According to HSE06+D3, Hg3S2F2 (space group I213) has an energy of formation of -0.9 eV/atom. At the r²SCAN level, Rh4Mn3Lu (space group Im-3m, no. 229) shows an energy of formation of -0.6 eV/atom.